Calculated properties

Formula & Method & Result \\
\hline
the gas-phase ligand exchange InH2(CH3) + SiH4 → InH3 + SiH3CH3 & ωB97X-D3(BJ) & activation entropy at 298 K and 1 bar (from separated reactants, singlet path) -150.9 J/(mol K); zero-point contribution to the activation enthalpy (from separated reactants, singlet path) 10.5 kJ/mol \\
gas-phase abstraction Ti(CH3CH(CH3)O)4 + H → Ti(CH3CH(CH3)O)3(CH3C(CH3)O) + H2 & ωB97X-D3(BJ) & activation entropy at 298 K and 1 bar (from separated reactants, doublet path) -93.8 J/(mol K); zero-point contribution to the activation enthalpy (from separated reactants, doublet path) -6.7 kJ/mol \\